Calculated properties

formula & system & method & remark & result \\
\hline
β-Si$_{3}$N$_{4}$(0001) termination carrying 6.0 NH$_{2}$ + 6.0 NH per nm² & surface N atom (bonded to 2 H and Si, and to Al of the adsorbate; donating an H bond to N; level with the adsorbate-free surface's top heavy atom; one of 2 alike) beside the adsorbed product of the step N-AlMeCl* + NH3 → N-AlCl(NH2)* + CH4 (earlier: AlMe2Cl monomer binds at N-H and loses Me as CH4), 0.67 nm⁻² coverage & PBEsol ΔSCF on r2SCAN+rVV10 geometries & its lab check passed, but had no case like this; the product may have lower forms & N 1s binding energy (referenced to the vacuum level of the adsorbate-free surface, calibrated to one measured line) 402.67 eV; N 1s CLS relative to the substrate component 2.12 eV \\
α-cristobalite SiO2(101) with 4.9 single silanols per nm² & N atom (in C4H13HfN2O; bonded to 2 C and Hf; one of 2 alike) of the adsorbed product of the step O-Hf(C5H5)(NMe2)2* + H2O → O-Hf(NMe2)2(OH)* + CpH (earlier: HfCp(NMe2)3 binds at O-H and loses NMe2 as HNMe2), coverage 0.61 per nm² & r2SCAN ΔSCF on r2SCAN+rVV10 geometries & its lab check passed, but had no case like this; the product may have lower forms & N 1s binding energy (referenced to the vacuum level of the adsorbate-free surface, calibrated to one measured line) 403.57 eV \\
(0001) face of ruthenium with 25% of its hcp hollows filled by oxygen in a 2×2 superstructure & N atom (in C2H6N; bonded to 2 C, and to 2 Ru of the surface) of the adsorbed product of the step Hf(NMe2)4 → Hf(NMe2)3* + NMe2*, 0.99 nm⁻² coverage & r2SCAN ΔSCF on r2SCAN+rVV10 geometries & its lab check passed, but had no case like this; the product may have lower forms & N 1s BE (vs. E$_{F}$, one-point calibration to experiment) 398.55 eV \\
hydroxylated m-HfO$_{2}$($\bar{1}$11) with terminal and bridging OH coverages of 2.3 and 2.3 nm⁻² & N atom (bonded to 2 C and Si, and to Hf of the surface) of intact adsorbed trimethyl(pyrrolidino)silane, 0.76 nm⁻² coverage & r2SCAN ΔSCF on r2SCAN+rVV10 geometries & its lab check passed, but had no case like this & N 1s binding energy (referenced to the vacuum level of the adsorbate-free surface, calibrated to one measured line) 403.92 eV \\